DFT results

Calculations on 2H-NbS₂ with GFN1-xTB (tight binding) (remark: doubtful: it relaxed to a cell whose proportions differ from the given one's by over 8%) yield a D(E) averaged from about 0.4 eV below to about 0.4 eV above E_F of 1.016 states/eV per atom.